initially clean α-Al₂O₃(11̄02) surface after adsorption of 8.2 HBr molecules per nm², cell area 1.22 nm²
functional: r2SCAN+rVV10
remark: a rebuilt layer, which a real surface needn't reach; from a provisional projection
mean H-O ICOHP (added H bonded to 1 O): -8.72 eV
mean H-O bond order ICOBI (added H bonded to 1 O): 0.72